Formula  Symmetry  Theory  Result
Mg3Zn2Ga4  C2/m, no. 12  r²SCAN  real part of the dielectric function at 633 nm -6.3; absorptive part ε2 of the complex permittivity for 633 nm light 47
Zr2VMn3  P63/mmc  r²SCAN  Weiss temperature -1600 K
NaZnInCl6  P-31c, no. 163  HSE06  calculated band gap 5.1 eV
DyFeGe2O7  C2/m, no. 12  r²SCAN+U  average QTAIM charge of Dy 2.27 e; average QTAIM charge of Fe 1.98 e; average QTAIM charge of Ge 2.50 e; average QTAIM charge of O -1.32 e